First-principles data

crystal	case	functional	HER limiting potential (RPBE) [V]	free energy of adsorption of H with the RPBE functional [eV]
vasilite (Pd16S7)	reactions: hydrogen, pH: 14	RPBE	-0.16	-0.16